Computed values

r2SCAN run on Er2O2(SO4) (space group C2/c) finished: incompressibility = 142 GPa
r2SCAN run on ErFe2Ge2C (space group P4/mmm) finished: incompressibility = 133 GPa
r2SCAN run on Ge7Te8 (space group P-3m1) finished: incompressibility = 22 GPa
r2SCAN run on Zr2Sc3N4 (space group R-3m) finished: incompressibility = 170 GPa
r2SCAN run on ScZn4KO6 (space group R-3m) finished: incompressibility = 131 GPa
r²SCAN+rVV10 run on Al2Si4O12 (space group P-1) finished: incompressibility = 56 GPa
PBEsol run on SnHf3O8 (space group P-43m) finished: incompressibility = 230 GPa
r2SCAN run on WBO4 (space group I4_1/amd) finished: incompressibility = 281 GPa
r2SCAN run on CuPSe (space group Pnma) finished: incompressibility = 77 GPa
r2SCAN run on Al15Co17 (space group Fm-3m) finished: incompressibility = 184 GPa
r2SCAN run on W5Nb4La4O27 (space group P-3c1) finished: incompressibility = 188 GPa
r2SCAN run on Sn2Al2O7 (space group Fd-3m) finished: incompressibility = 227 GPa
r2SCAN run on V2ScAgTe4 (space group R3m) finished: incompressibility = 56 GPa
r²SCAN+rVV10 run on Na4CdP2 (space group Pmn21) finished: incompressibility = 25 GPa
r2SCAN run on RbBaSb (space group Pnma) finished: incompressibility = 17 GPa
r²SCAN+D3 run on BaNaAsTe3 (space group P-3) finished: incompressibility = 23 GPa
r2SCAN run on Y3O4Br (space group Cmcm) finished: incompressibility = 120 GPa
r²SCAN+rVV10 run on Ga2As2HBr (space group R3m) finished: incompressibility = 39 GPa
r2SCAN run on CuTlS (space group P4/nmm) finished: incompressibility = 26 GPa
r2SCAN run on CaF2 (space group Pnma) finished: incompressibility = 85 GPa; vs experiment: bulk modulus = 74.5 GPa (PbCl2 type)
r²SCAN+rVV10 run on MoSiP2S (space group P3m1) finished: incompressibility = 57 GPa
r2SCAN run on Cu3TeS2 (space group Imm2) finished: incompressibility = 80 GPa
r²SCAN+rVV10 run on HgAsF6 (space group R-3) finished: incompressibility = 24 GPa
r2SCAN run on Y2SrO4 (space group Pnma) finished: incompressibility = 121 GPa
r2SCAN run on Co3FeY2Si4 (space group C222) finished: incompressibility = 157 GPa
r2SCAN run on Al2Ti2SnSi2O13 (space group P312) finished: incompressibility = 188 GPa
r2SCAN run on M-Ta3LiO8 finished: incompressibility = 120 GPa
r2SCAN run on VGe2 (space group P6_222) finished: incompressibility = 145 GPa
r²SCAN+rVV10 run on CsBiO2 (space group C2/c) finished: incompressibility = 27 GPa
r2SCAN run on CuCo4Nb3Ti2Ge5 (space group Pnma) finished: incompressibility = 173 GPa
r2SCAN run on Ti4SiN3 (space group P6_3/mmc) finished: incompressibility = 232 GPa
r²SCAN+rVV10 run on GaCd2AsS2 (space group Cmc2_1) finished: incompressibility = 66 GPa